Simulation summary

crystal & symmetry & case & theory & remark & result \\
\hline
HfO2 & Pca21, no. 29 & pair made of an interstitial H atom and a Ti-for-Hf substitution (H(i)–Ti(Hf)), charge -3, spin 1, about C1 symmetry, nucleus: Ti with 7 O at 2.18 to 2.41 Å, part of the defect and with the most spin & DD-PBE0 on HSE06 geometries & the electron may be partly the host's own & N↑ − N↓ in the atom's Voronoi cell 1.665 electrons \\
bixbyite In2O3 & Ia-3 & Os on In's site, charge +3, spin 1, on the In site with 6 O at a mean 2.19 Å, about C2 symmetry, nucleus: Os with 6 O at 1.85 to 2.08 Å, part of the defect and with the most spin & PBEsol on HSE06 geometries & - & N↑ − N↓ in the atom's Voronoi cell 1.128 electrons \\
AlN & - & pair made of a Mg-for-Al substitution and a Hf-for-Al substitution (Mg(Al)–Hf(Al)), charge -1, spin 1/2, about Cs symmetry, nucleus: N with 4 Al at 1.87 to 1.90 Å, 3.55 Å from the atom with the most spin & r2SCAN on HSE06 geometries & - & N↑ − N↓ in the atom's Voronoi cell 0.049 electrons \\
HfO4Si & I41/amd, no. 141 & pair made of an interstitial H atom and a La-for-Hf substitution (H(i)–La(Hf)), charge +2, spin 1, about C1 symmetry, nucleus: Hf with 8 O at 2.03 to 2.30 Å, 2.09 Å from the atom with the most spin & PBEsol on HSE06 geometries & the defect's images may have set the spin's place & N↑ − N↓ in the atom's Voronoi cell -0.009 electrons \\
3C-SiC & F-43m & Al on Si's site next to Al on Si's site, 3C polytype, charge -1, spin 1/2, about C2v symmetry, nucleus: C with 4 Si at 1.87 to 1.89 Å, 3.0 Å from the atom with the most spin, mean of 4 alike & r2SCAN on HSE06 geometries & - & N↑ − N↓ in the atom's Voronoi cell 0.024 electrons \\
monoclinic O2Zr & P21/c, no. 14 & pair made of a vacant O site and a Ti-for-Zr substitution (Va(O)–Ti(Zr)), charge 0, spin 1, on the O site with 3 Zr at a mean 2.09 Å, about C1 symmetry, nucleus: Zr with 6 O at 2.04 to 2.16 Å, 4.14 Å from the atom with the most spin & HSE06 & - & N↑ − N↓ in the atom's Voronoi cell 0.153 electrons; s-orbital spin population in the atom's PAW sphere 0.012 electrons; p-orbital spin population in the atom's PAW sphere 0.004 electrons; integrated d spin density inside the atomic PAW sphere 0.048 electrons; f-orbital spin population in the atom's PAW sphere 0.001 electrons \\
ZrSiO4 & I41/amd & F on O's site next to P on Si's site, charge +1, spin 1/2, about Cs symmetry, nucleus: Si with 4 O at 1.63 to 1.65 Å, 2.72 Å from the atom with the most spin & HSE06 & this charge is never the stable one & N↑ − N↓ in the atom's Voronoi cell 0.021 electrons; s-orbital spin population in the atom's PAW sphere -0.002 electrons; p-orbital spin population in the atom's PAW sphere -0.003 electrons; integrated d spin density inside the atomic PAW sphere 0.002 electrons \\
Si & - & pair made of an interstitial Cr atom and a substitutional In dopant (Cr(i)–In(Si)), charge 0, spin 5/2, about C3v symmetry, nucleus: Si with 4 Si at 2.35 to 2.36 Å, 4.52 Å from the atom with the most spin, mean of 3 alike & PBEsol on HSE06 geometries & - & N↑ − N↓ in the atom's Voronoi cell 0.011 electrons \\
ordered Hf0.5Zr0.5O2 & Pc, no. 7 & pair made of a W-for-Hf substitution and a F-for-O substitution (W(Hf)–F(O)), polar orthorhombic phase, Hf and Zr in alternate (001) planes, charge 0, spin 3/2, on the O site with 2 Hf and 1 Zr at a mean 2.11 Å, about C1 symmetry, nucleus: Hf with 7 O at 2.04 to 2.23 Å, 3.33 Å from the atom with the most spin & r2SCAN on HSE06 geometries & - & N↑ − N↓ in the atom's Voronoi cell 0.009 electrons \\
hexagonal La2O3 & - & pair made of an O self-interstitial and an Al-for-La substitution (O(i)–Al(La)), charge +1, spin 1/2, about C1 symmetry, nucleus: La with 7 O at 2.34 to 2.72 Å, 4.79 Å from the atom with the most spin & PBEsol on HSE06 geometries & - & N↑ − N↓ in the atom's Voronoi cell 0.007 electrons \\
cubic O3Y2 & Ia-3, no. 206 & pair made of an interstitial H atom and a N-for-O substitution (H(i)–N(O)), charge -1, spin 1/2, about C1 symmetry, nucleus: Y with 6 O at 2.27 to 2.35 Å, 3.76 Å from the atom with the most spin & DD-PBE0 on HSE06 geometries & this charge is never the stable one & N↑ − N↓ in the atom's Voronoi cell 0.136 electrons \\
cubic diamond (C) & - & pair made of a substitutional Sn dopant and a substitutional Mg dopant (Sn(C)–Mg(C)), charge +2, spin 1, about C3v symmetry, nucleus: C with 3 C at 1.49 to 1.62 Å, 1 Mg at 1.87 Å and 1 Sn at 2.29 Å, 3.1 Å from the atom with the most spin, mean of 3 alike & r2SCAN on HSE06 geometries & probably depends on the cell's size & N↑ − N↓ in the atom's Voronoi cell 0.148 electrons \\